Relaxed structures from a DFT study of an extra He atom in amorphous Ru50Ta50

They can include metastable forms, forms that only their symmetry keeps from distorting, and reference structures, such as a clean host or a free molecule. Many lattices were held, and may come from another functional. Learned potentials proposed many of the starting structures, and made any amorphous part.

A cell of the glass with one added He atom (1 He, 50 Ru and 50 Ta atoms), relaxed in r2SCAN:
101
Lattice="11.4335 -0.0151 0.0539 -0.0152 12.0234 -0.1531 0.0526 -0.1505 11.7445" pbc="T T T"
Ta 8.109 1.308 0.151
Ru 5.715 0.327 0.372
Ta 3.5 10.965 0.393
Ru 1.93 8.476 0.525
Ru 8.151 10.721 0.497
Ru 3.595 2.147 0.602
Ru 11.417 6.356 0.714
Ta 10.039 8.774 0.802
Ru 7.307 8.148 0.947
Ru 0.753 10.68 1.002
Ru 4.168 5.018 1.064
Ta 4.39 8.039 1.173
Ta 10.213 -0.006 1.558
Ru 0.635 2.118 1.652
Ta 8.86 6.109 1.789
Ru 9.086 2.917 1.935
Ru 6.19 6.055 2.064
Ta 2.191 6.217 2.127
Ta 6.016 2.183 2.301
Ta 5.924 10.591 2.315
Ta 11.369 4.438 2.45
Ru 3.184 9.949 2.66
Ta 2.916 3.284 2.827
Ru 4.145 0.558 2.965
Ta 0.69 8.709 2.953
Ta 8.731 9.358 2.974
Ta 1.532 0.146 3.08
Ru 8.071 0.138 3.067
Ru 5.626 8.26 3.434
Ta 7.117 4.383 3.54
Ru 10.269 7.092 3.528
Ru 10.749 10.947 3.679
Ta 10.325 1.673 3.893
Ta 4.48 5.749 3.95
Ru 3.107 7.869 4.289
Ru 9.829 4.411 4.369
Ru 1.233 5.661 4.367
Ru 0.937 2.85 4.545
Ta 7.692 7.012 4.639
Ru 7.971 2.266 4.713
Ru 5.139 2.871 4.708
Ta 6.031 0.439 4.839
Ru 7.159 9.996 4.765
Ru 4.369 10.522 5.107
Ta 3.007 1.202 5.241
Ta 1.85 10.154 5.156
Ta 8.784 11.878 5.508
Ta 10.357 9.228 5.583
Ru 2.952 4.052 5.652
Ru 0.904 7.798 5.971
Ru 9.823 6.449 6.069
Ta 5.391 8.227 6.079
Ta 0.216 0.282 6.16
Ta 8.101 4.468 6.221
Ru 5.643 5.354 6.189
Ru 10.093 2.45 6.506
Ta 3.049 6.369 6.488
Ta 0.305 4.707 6.721
Ru 8.049 8.666 6.833
Ru 4.818 0.865 7.191
Ta 7.181 1.994 7.237
Ru 1.695 2.19 7.164
Ru 3.324 9.008 7.361
Ta 6.624 11.016 7.409
Ta 4.468 3.41 7.546
Ta 2.743 11.609 7.62
Ta 0.659 9.745 7.841
Ta 7.316 6.63 7.961
Ru 9.688 10.352 8.063
Ta 10.351 7.425 8.194
Ta 9.426 0.836 8.461
Ru 2.32 4.511 8.579
Ru 4.551 6.353 8.639
Ru 1.72 7.196 8.564
Ru 6.532 4.211 8.733
Ta 9.366 4.699 8.711
Ru 0.466 0.29 8.832
Ru 5.99 8.781 8.764
Ta 0.196 2.898 9.128
Ru 3.001 1.863 9.419
Ru 4.547 11.129 9.466
Ru 7.443 11.497 9.736
Ta 5.651 1.492 9.773
Ru 8.373 2.626 9.785
Ru 0.108 5.417 9.779
Ta 8.35 8.782 9.933
Ta 3.658 8.569 10.027
Ru 1.792 10.368 10.158
Ta 4.334 4.009 10.377
Ta 0.285 8.167 10.432
Ta 10.339 10.926 10.519
Ru 9.257 6.63 10.75
Ta 5.946 6.666 10.734
Ta 2.614 6.199 10.916
Ta 1.627 0.741 11.228
Ta 5.98 9.631 11.214
Ru 10.665 1.598 11.258
He 7.175 5.248 11.304
Ta 9.952 4.053 11.537
Ru 6.363 3.011 11.708
Ta 1.625 3.753 11.692

A cell of the glass after its guest was taken out (50 Ru and 50 Ta atoms), relaxed in r2SCAN:
100
Lattice="11.4335 -0.0151 0.0539 -0.0152 12.0234 -0.1531 0.0526 -0.1505 11.7445" pbc="T T T"
Ta 8.094 1.317 0.179
Ru 5.716 0.353 0.385
Ta 3.499 10.949 0.386
Ru 1.892 8.472 0.522
Ru 8.143 10.722 0.499
Ru 3.612 2.157 0.597
Ru 11.358 6.339 0.683
Ta 10.01 8.753 0.793
Ru 7.291 8.131 0.94
Ru 0.76 10.698 0.998
Ru 4.143 5.002 1.065
Ta 4.37 8.031 1.181
Ta 10.207 -0.013 1.567
Ru 0.657 2.102 1.647
Ta 8.827 6.081 1.741
Ru 9.087 2.903 1.944
Ru 6.191 6.013 2.019
Ta 2.156 6.216 2.12
Ta 5.996 2.249 2.28
Ta 5.913 10.583 2.32
Ta 11.354 4.426 2.435
Ru 3.178 9.946 2.663
Ta 2.912 3.295 2.829
Ta 0.649 8.716 2.939
Ru 4.164 0.569 2.969
Ta 8.719 9.366 2.96
Ta 1.548 0.137 3.089
Ru 8.064 0.144 3.064
Ru 5.618 8.245 3.427
Ta 7.121 4.389 3.546
Ru 10.259 7.07 3.502
Ru 10.752 10.953 3.685
Ta 10.339 1.672 3.897
Ta 4.482 5.761 3.942
Ru 3.094 7.854 4.273
Ru 9.842 4.396 4.368
Ru 1.232 5.649 4.364
Ru 0.955 2.845 4.548
Ta 7.7 7.031 4.621
Ru 7.981 2.263 4.708
Ru 5.147 2.881 4.715
Ta 6.032 0.457 4.843
Ru 7.154 10.009 4.757
Ru 4.366 10.544 5.115
Ta 3.018 1.207 5.248
Ta 1.849 10.139 5.154
Ta 8.787 11.883 5.502
Ta 10.349 9.216 5.576
Ru 2.967 4.059 5.667
Ru 9.838 6.434 6.044
Ru 0.908 7.787 5.967
Ta 5.398 8.238 6.074
Ta 0.233 0.279 6.157
Ta 8.084 4.476 6.199
Ru 5.646 5.364 6.206
Ru 10.103 2.45 6.497
Ta 3.063 6.375 6.507
Ta 0.334 4.702 6.718
Ru 8.044 8.66 6.821
Ru 4.828 0.891 7.212
Ta 7.194 2.013 7.244
Ru 1.708 2.191 7.171
Ru 3.328 9.012 7.369
Ta 6.634 11.036 7.413
Ta 4.5 3.441 7.578
Ta 2.77 11.597 7.624
Ta 0.655 9.743 7.83
Ta 7.314 6.635 7.982
Ru 9.688 10.331 8.069
Ta 10.337 7.396 8.171
Ta 9.445 0.814 8.443
Ru 2.317 4.517 8.59
Ru 1.713 7.215 8.577
Ta 9.365 4.653 8.657
Ru 4.564 6.354 8.68
Ru 0.487 0.275 8.831
Ru 6.566 4.257 8.846
Ru 5.997 8.811 8.767
Ta 0.202 2.881 9.129
Ru 3.026 1.886 9.427
Ru 4.556 11.165 9.488
Ru 7.444 11.511 9.739
Ta 5.682 1.539 9.811
Ru 8.389 2.583 9.779
Ru 0.058 5.41 9.759
Ta 8.359 8.775 9.938
Ta 3.688 8.545 10.032
Ru 1.789 10.324 10.15
Ta 4.347 4.049 10.396
Ta 0.231 8.147 10.421
Ta 10.348 10.921 10.522
Ru 9.099 6.531 10.708
Ta 6.036 6.621 10.796
Ta 2.571 6.203 10.914
Ta 1.659 0.735 11.211
Ta 5.978 9.634 11.214
Ru 10.679 1.585 11.265
Ta 9.889 4.017 11.514
Ru 6.469 3.203 11.725
Ta 1.612 3.755 11.688

A cell of the glass with one added He atom (1 He, 50 Ru and 50 Ta atoms), relaxed in r2SCAN:
101
Lattice="11.7462 -0.0309 0.1008 -0.0328 11.5284 0.1656 0.1004 0.1648 11.9206" pbc="T T T"
Ta 6.107 8.824 0.203
Ta 1.005 11.228 0.217
Ta 9.793 0.152 0.402
Ta 3.604 4.196 0.436
Ru 8.39 7.545 0.385
Ta 6.269 5.856 0.601
Ru 10.549 9.156 0.552
Ta 10.618 6.245 0.725
Ru 8.543 3.4 0.841
Ru 1.771 2.491 0.924
Ru 11.389 3.814 0.963
Ru 4.472 1.418 1.125
Ta 3.401 7.669 1.154
Ta 7.158 1.044 1.472
Ru 8.047 10.116 1.791
Ru 5.961 3.566 1.941
Ru 0.57 7.586 2.008
Ta 4.989 10.494 2.225
Ru 11.483 0.935 2.372
Ta 1.507 5.25 2.499
Ru 6.577 7.749 2.533
Ru 2.538 9.625 2.559
Ta 2.528 0.66 2.655
Ta 8.008 5.119 2.702
Ta 0.007 10.006 2.651
Ta 9.393 7.998 2.834
Ta 9.963 2.953 2.94
Ru 3.368 3.359 2.948
Ta 4.63 5.698 3.088
Ru 10.575 5.53 3.351
Ta 9.351 11.505 3.603
Ta 5.136 1.642 3.753
Ru 7.794 2.194 3.84
Ru 0.542 3.077 3.775
Ru 2.689 7.204 3.825
Ru 6.609 11.209 4.172
Ta 0.098 7.6 4.529
Ta 4.905 8.512 4.479
Ru 5.875 4.073 4.604
Ta 0.585 0.323 4.763
Ru 3.834 10.969 4.814
Ta 7.061 6.421 4.857
Ta 7.89 9.163 4.863
Ru 2.227 4.722 5.045
Ru 2.774 1.957 5.078
Ru 1.781 9.422 5.167
Ru 10.541 9.735 5.276
Ru 8.67 4.383 5.43
Ta 11.349 4.896 5.726
Ru 9.408 7.171 5.652
Ru 4.512 6.357 5.764
Ta 9.988 2.222 5.868
Ru 8.638 11.555 6.152
Ta 7.032 2.25 6.308
Ru 4.762 1.239 6.504
Ta 2.063 6.816 6.53
Ta 6.081 10.598 6.593
Ta 0.989 2.553 6.673
Ta 4.022 3.927 6.672
Ru 11.181 0.122 7.092
Ru 6.473 4.821 7.107
Ta 6.564 7.832 7.1
Ru 2.188 11.408 7.066
Ta 3.522 9.131 7.334
Ta 0.335 9.232 7.31
Ru 11.378 6.711 7.724
Ta 9.045 9.368 7.796
Ta 8.811 6.054 7.876
Ru 1.609 4.77 8.043
Ru 3.052 2.162 8.22
Ta 10.709 3.848 8.332
Ru 7.272 0.479 8.37
Ta 4.372 6.429 8.409
Ru 8.292 3.299 8.531
Ta 5.621 2.474 8.841
Ta 9.695 0.937 8.891
Ru 4.313 11.364 8.911
Ru 6.31 9.541 9.031
Ru 0.626 1.454 9.053
Ta 1.713 7.499 9.426
Ta 1.893 10.708 9.468
Ru 6.457 5.176 9.631
Ru 3.828 4.251 9.703
Ta 7.36 7.511 9.949
Ru 11.051 10.409 9.975
Ta 10.329 7.889 10.06
Ru 11.445 5.644 10.204
Ta 4.145 8.87 10.177
Ta 1.278 3.648 10.413
Ru 10.344 2.949 10.669
Ta 8.83 5.067 10.719
Ta 8.485 10.222 10.685
Ta 3.372 1.634 10.788
Ru 8.008 1.626 10.809
Ru 4.432 6.579 11.023
Ta 5.86 11.64 11.053
Ta 6.112 3.184 11.363
He 11.742 1.23 11.504
Ru 1.359 8.811 11.556
Ru 1.801 5.981 11.866
Ru 3.536 10.628 11.941

A cell of the glass with one added He atom (1 He, 50 Ru and 50 Ta atoms), relaxed in r2SCAN:
101
Lattice="11.7462 -0.0309 0.1008 -0.0328 11.5284 0.1656 0.1004 0.1648 11.9206" pbc="T T T"
Ta 1 11.022 0.22
Ru 8.507 7.681 0.442
Ta 3.46 4.164 0.514
Ta 10.234 5.689 0.55
Ta 6.15 5.748 0.612
Ru 1.709 2.076 0.683
Ru 8.502 3.586 0.822
Ru 10.272 9.975 1.034
Ru 4.452 1.375 1.128
Ru 11.364 3.503 1.126
Ta 7.267 1.072 1.443
Ta 3.786 7.489 1.359
Ru 0.227 7.56 1.786
Ru 7.64 10.053 1.8
Ru 5.94 3.504 2.029
Ru 11.481 0.806 2.25
Ta 5.053 10.478 2.153
Ta 1.403 5.215 2.44
Ru 2.638 9.496 2.415
Ru 6.443 7.693 2.488
Ta 2.453 0.521 2.73
Ta 7.935 5.146 2.788
Ta 9.468 8.015 2.768
Ru 3.221 3.227 2.892
Ta 0.179 9.889 2.904
Ta 9.844 2.786 2.98
Ru 10.585 5.373 3.224
Ta 4.587 5.477 3.185
Ta 9.306 11.239 3.423
Ta 5.083 1.561 3.682
Ru 0.505 2.972 3.772
Ru 2.615 7.142 3.758
Ru 7.731 2.102 3.884
Ru 6.586 11.181 4.288
Ta 0.101 7.489 4.454
Ta 4.886 8.467 4.463
Ru 5.839 3.956 4.746
Ta 0.218 0.397 4.786
Ta 7.839 9.112 4.903
Ru 3.888 10.847 4.855
Ru 2.577 1.755 5.028
Ru 2.302 4.566 4.998
Ta 6.908 6.365 4.979
Ru 1.734 9.469 5.027
Ru 9.352 7.051 5.282
Ru 10.542 9.61 5.366
Ru 8.579 4.359 5.488
Ta 11.394 4.791 5.562
Ru 4.46 6.316 5.779
Ru 8.842 0.08 5.909
Ta 9.999 2.272 5.918
Ta 6.978 2.117 6.329
Ru 4.666 1.23 6.437
Ta 2.055 6.714 6.412
Ta 3.953 3.81 6.74
Ta 0.905 2.41 6.828
Ta 6.063 10.556 6.758
Ru 2.316 11.278 6.984
Ta 3.563 8.979 7.208
Ru 6.386 4.905 7.261
Ru 11.31 6.77 7.323
Ta 6.61 7.911 7.303
Ta 0.466 9.137 7.319
Ta 8.744 6.112 7.628
Ru 11.325 11.46 7.554
Ta 9.072 9.739 7.758
Ru 1.434 4.753 7.913
Ta 10.642 4.052 8.156
Ru 2.896 2.067 8.29
Ru 7.393 0.53 8.387
Ru 8.22 3.321 8.383
Ta 4.379 6.247 8.4
Ta 9.804 1.196 8.807
Ta 5.605 2.42 8.809
Ru 4.451 11.333 8.871
Ta 1.822 7.255 9.296
Ru 6.768 9.609 9.325
Ta 1.922 10.579 9.405
Ru 3.288 4.379 9.769
Ru 6.65 6.853 9.813
Ru 0.555 1.214 9.891
He 5.808 4.257 9.868
Ru 11.091 6.043 9.914
Ta 9.082 7.853 9.893
Ta 4.374 8.856 9.872
Ru 10.806 10.392 10.011
Ta 8.265 4.992 10.35
Ta 0.997 3.773 10.465
Ru 10.216 3.391 10.552
Ta 3.328 1.595 10.735
Ru 7.952 1.881 10.719
Ta 5.919 0.173 10.913
Ta 8.564 10.652 10.966
Ru 4.2 6.585 11.053
Ta 11.529 8.379 11.241
Ta 5.909 3.161 11.458
Ru 2.174 8.578 11.519
Ru 1.559 5.932 11.836
Ru 3.734 10.615 11.809
Ta 6.312 8.792 11.869
Ta 10.325 1.248 11.96

A cell of the glass after its guest was taken out (50 Ru and 50 Ta atoms), relaxed in r2SCAN:
100
Lattice="11.7462 -0.0309 0.1008 -0.0328 11.5284 0.1656 0.1004 0.1648 11.9206" pbc="T T T"
Ta 0.998 11 0.223
Ta 3.446 4.148 0.494
Ta 10.205 5.67 0.549
Ru 8.538 7.707 0.484
Ta 6.167 5.759 0.618
Ru 1.701 2.073 0.662
Ru 8.5 3.592 0.823
Ru 10.273 9.975 1.035
Ru 4.463 1.397 1.116
Ru 11.372 3.51 1.124
Ta 7.249 1.109 1.402
Ta 3.83 7.545 1.371
Ru 0.184 7.56 1.778
Ru 7.638 10.079 1.789
Ru 5.93 3.529 1.995
Ta 5.067 10.494 2.15
Ru 11.483 0.807 2.255
Ta 1.391 5.213 2.434
Ru 2.639 9.505 2.416
Ru 6.449 7.703 2.487
Ta 2.467 0.526 2.708
Ta 7.943 5.148 2.8
Ta 9.455 8.028 2.811
Ru 3.212 3.236 2.885
Ta 0.173 9.887 2.907
Ta 9.853 2.794 2.978
Ru 10.588 5.377 3.246
Ta 4.58 5.48 3.184
Ta 9.296 11.255 3.424
Ta 5.092 1.587 3.669
Ru 2.615 7.14 3.743
Ru 0.498 2.975 3.778
Ru 7.732 2.119 3.881
Ru 6.578 11.196 4.29
Ta 0.109 7.485 4.458
Ta 4.872 8.476 4.476
Ru 5.883 3.997 4.724
Ta 0.223 0.39 4.786
Ru 3.887 10.861 4.841
Ta 7.829 9.128 4.912
Ru 2.597 1.761 5.018
Ru 2.278 4.576 4.997
Ta 6.922 6.389 4.977
Ru 1.743 9.456 5.028
Ru 9.355 7.071 5.322
Ru 10.55 9.618 5.361
Ru 8.593 4.362 5.52
Ta 11.385 4.795 5.591
Ru 4.471 6.316 5.776
Ru 8.838 0.074 5.905
Ta 9.992 2.265 5.925
Ta 6.959 2.119 6.325
Ta 2.071 6.72 6.416
Ru 4.666 1.195 6.459
Ta 3.96 3.781 6.679
Ta 0.924 2.418 6.811
Ta 6.072 10.549 6.763
Ru 2.301 11.27 6.966
Ta 3.566 8.982 7.227
Ru 6.37 4.886 7.287
Ta 6.613 7.893 7.324
Ta 0.464 9.14 7.311
Ru 11.327 6.763 7.351
Ru 11.314 11.466 7.547
Ta 8.767 6.104 7.638
Ta 9.065 9.716 7.766
Ru 1.469 4.747 7.945
Ta 10.668 4.031 8.181
Ru 2.884 2.041 8.279
Ru 7.377 0.532 8.388
Ru 8.227 3.305 8.378
Ta 4.377 6.191 8.421
Ta 9.788 1.173 8.821
Ta 5.581 2.549 8.813
Ru 4.435 11.313 8.876
Ta 1.821 7.28 9.289
Ru 6.728 9.586 9.317
Ta 1.921 10.584 9.407
Ru 3.464 4.272 9.749
Ru 6.594 6.776 9.826
Ru 0.55 1.209 9.903
Ru 11.071 6.027 9.926
Ta 9.023 7.818 9.913
Ta 4.351 8.832 9.909
Ru 10.808 10.372 9.991
Ta 8.211 4.931 10.313
Ta 1.052 3.788 10.44
Ru 10.239 3.381 10.563
Ta 3.325 1.571 10.732
Ru 7.965 1.864 10.735
Ta 5.916 0.212 10.885
Ta 8.565 10.646 10.957
Ru 4.175 6.559 11.089
Ta 11.499 8.365 11.227
Ta 5.908 3.28 11.342
Ru 2.155 8.575 11.536
Ru 1.531 5.938 11.837
Ta 6.34 8.797 11.846
Ru 3.745 10.611 11.815
Ta 10.329 1.238 11.96

A cell of the glass after its guest was taken out (50 Ru and 50 Ta atoms), relaxed in r2SCAN:
100
Lattice="11.7462 -0.0309 0.1008 -0.0328 11.5284 0.1656 0.1004 0.1648 11.9206" pbc="T T T"
Ta 1.022 11.027 0.222
Ta 3.495 4.167 0.412
Ru 8.502 7.624 0.446
Ta 6.145 5.811 0.589
Ru 1.712 2.087 0.661
Ta 10.314 5.73 0.674
Ru 8.563 3.554 0.89
Ru 4.474 1.393 1.105
Ru 10.264 9.968 1.054
Ru 11.439 3.532 1.156
Ta 3.747 7.538 1.323
Ta 7.26 1.06 1.431
Ru 0.193 7.584 1.775
Ru 7.643 10.048 1.79
Ru 5.928 3.568 1.937
Ta 5.06 10.484 2.156
Ru 11.498 0.806 2.284
Ta 1.439 5.211 2.428
Ru 2.641 9.54 2.404
Ru 6.434 7.729 2.482
Ta 2.476 0.564 2.723
Ta 7.935 5.167 2.778
Ta 9.445 8.051 2.833
Ru 3.244 3.259 2.867
Ta 0.181 9.895 2.921
Ta 9.873 2.786 2.995
Ta 4.582 5.518 3.13
Ru 10.605 5.369 3.294
Ta 9.297 11.256 3.433
Ta 5.114 1.58 3.644
Ru 2.598 7.175 3.721
Ru 0.493 2.982 3.803
Ru 7.717 2.115 3.858
Ru 6.582 11.187 4.31
Ta 0.072 7.474 4.452
Ta 4.864 8.481 4.452
Ru 5.804 3.953 4.672
Ta 0.224 0.408 4.798
Ru 3.888 10.873 4.824
Ta 7.837 9.125 4.94
Ru 2.625 1.81 5.035
Ru 2.245 4.612 4.987
Ta 6.897 6.4 4.97
Ru 1.747 9.458 5.026
Ru 8.56 4.365 5.405
Ru 9.337 7.057 5.375
Ru 10.542 9.631 5.36
Ta 11.366 4.828 5.653
Ru 4.44 6.326 5.74
Ru 8.855 0.1 5.917
Ta 9.988 2.313 5.935
Ta 7.019 2.161 6.345
Ru 4.709 1.239 6.421
Ta 2.007 6.763 6.39
Ta 3.924 3.823 6.678
Ta 0.912 2.453 6.822
Ta 6.077 10.559 6.772
Ru 2.292 11.3 6.922
Ru 6.36 4.816 7.133
Ta 3.507 9.022 7.221
Ta 6.613 7.875 7.347
Ta 0.414 9.163 7.29
Ru 11.277 6.785 7.424
Ru 11.325 11.507 7.558
Ta 8.659 6.015 7.694
Ta 9.073 9.729 7.763
Ru 1.491 4.792 7.989
Ru 2.859 2.048 8.248
Ta 10.649 4.054 8.247
Ta 4.232 6.345 8.326
Ru 7.409 0.504 8.412
Ru 8.165 3.364 8.559
Ta 9.799 1.22 8.81
Ta 5.584 2.491 8.815
Ru 4.45 11.349 8.891
Ta 1.768 7.378 9.266
Ru 6.733 9.537 9.291
Ta 1.899 10.651 9.361
Ru 3.735 4.158 9.664
Ru 6.267 5.32 9.689
Ru 0.567 1.248 9.897
Ta 8.857 7.907 9.861
Ta 4.327 8.885 9.898
Ru 11.114 6.056 9.952
Ru 10.811 10.4 10.009
Ta 1.149 3.894 10.418
Ru 10.319 3.357 10.613
Ta 8.495 5.122 10.574
Ta 3.337 1.61 10.733
Ru 8.039 1.804 10.8
Ta 5.93 0.167 10.904
Ru 4.136 6.621 10.967
Ta 8.584 10.652 10.978
Ta 11.431 8.359 11.206
Ta 6.025 3.213 11.348
Ru 2.107 8.628 11.522
Ta 6.337 8.796 11.843
Ru 3.732 10.634 11.817
Ru 1.586 5.988 11.861
Ta 10.362 1.198 11.985

A cell of the glass with one added He atom (1 He, 50 Ru and 50 Ta atoms), relaxed in r2SCAN:
101
Lattice="11.7586 0.2087 -0.0592 0.2053 11.7459 -0.09 -0.057 -0.0901 11.7183" pbc="T T T"
Ta 1.794 10.82 -0.076
Ta 8.902 11.067 -0.113
Ta 3.067 8.204 -0.014
Ru 1.756 1.91 0.071
Ta 2.664 4.819 0.267
Ru 4.154 0.456 0.457
He 8.577 1.376 0.527
Ru 10.623 3.675 0.632
Ru 11.295 0.62 0.936
Ta 6.157 2.091 0.967
Ta 7.075 6.733 1.072
Ta 11.087 9.598 1.212
Ru 10.114 6.58 1.322
Ru 4.083 9.97 1.514
Ru 6.757 11.113 1.632
Ru 5.107 4.648 1.743
Ta 0.926 6.452 1.732
Ta 8.208 4.39 1.871
Ta 3.541 2.558 2.049
Ta 8.45 8.912 2.075
Ru 2.141 0.205 2.265
Ta 0.669 2.7 2.26
Ru 1.615 9.047 2.416
Ta 3.829 6.993 2.501
Ru 9.434 11.147 2.635
Ta 9.791 2.067 2.678
Ru 2.381 4.584 3.034
Ta 5.759 9.077 3.14
Ru 7.401 1.456 3.158
Ta 0.225 11.298 3.336
Ru 11.201 7.964 3.492
Ta 4.846 0.472 3.632
Ta 10.802 5.018 3.564
Ru 8.822 6.68 3.671
Ta 5.877 3.309 3.752
Ta 6.311 6.233 3.967
Ta 3.102 10.14 4.193
Ru 7.459 10.869 4.279
Ta 1.965 1.61 4.42
Ru 8.541 3.787 4.452
Ta 1.608 6.627 4.539
Ru 4.174 5.411 4.726
Ru 11.097 2.061 4.758
Ta 9.303 8.915 4.989
Ru 10.296 11.236 5.267
Ru 3.821 2.846 5.386
Ru 1.063 4.111 5.412
Ru 6.882 8.259 5.415
Ta 0.746 9.162 5.521
Ta 8.463 1.367 5.609
Ru 5.279 10.332 5.564
Ta 4.124 7.867 5.724
Ru 1.03 11.641 5.988
Ta 8.268 5.753 6.085
Ta 10.917 6.838 6.192
Ru 5.972 1.183 6.285
Ta 3.369 0.451 6.532
Ta 10.445 3.855 6.467
Ta 5.886 3.847 6.664
Ru 7.931 10.59 6.853
Ta 2.899 5.084 7.028
Ru 5.715 6.322 7.103
Ru 1.663 7.437 7.151
Ru 10.653 1.284 7.372
Ru 3.258 9.884 7.424
Ta 1.197 2.352 7.5
Ru 8.254 2.846 7.604
Ta 10.586 10.005 7.627
Ta 8.467 8.018 7.685
Ru 5.927 8.927 7.864
Ru 0.462 5.102 8.012
Ru 4.009 2.503 8.077
Ta 5.7 11.346 8.253
Ru 1.124 11.359 8.462
Ta 9.696 5.732 8.624
Ta 8.581 0.446 8.733
Ru 7.286 4.815 8.839
Ta 3.991 7.622 8.791
Ru 11.233 7.674 8.896
Ru 10.537 3.385 9.281
Ta 1.492 9.044 9.254
Ta 6.206 2.265 9.368
Ta 4.589 4.801 9.364
Ru 1.882 3.429 9.644
Ru 8.015 9.747 9.56
Ta 2.943 0.712 9.701
Ru 2.14 6.274 9.715
Ta 6.751 6.982 9.781
Ru 4.142 10.003 10.142
Ta 11.467 1.253 10.167
Ru 10.974 10.296 10.254
Ru 6.295 0.141 10.671
Ta 8.677 2.646 10.819
Ta 11.692 5.412 10.771
Ru 8.907 5.294 10.997
Ta 9.302 7.997 10.965
Ru 4.115 2.915 11.05
Ru 6.537 4.226 11.32
Ru 4.738 6.403 11.345
Ru 0.455 7.764 11.393
Ta 6.249 9.165 11.597
